Computed values

With optB88-vdW, we obtain for cubic AlAs (+3% uniaxial strain along [110], other dimensions held) an E(ε) − E(0) of 8.029 meV/atom and a uniaxial normal stress (compression negative) of 3.608 GPa.

With HSEsol, we obtain for AlSb (P6₃/mmc) (+2% biaxial strain in the (0001) plane, other dimensions held) (remark: doubtful) an E(ε) − E(0) of 9.151 meV/atom.